First-principles data

Within DFT-r2SCAN, Be on Ta's site in amorphous Cu50Ta50 (mean over sites) (remark: a learned potential made the glass) is found to have a μ(Be) of 0 μB and a separation of the beryllium atom from its closest neighbor of 2.35 Å.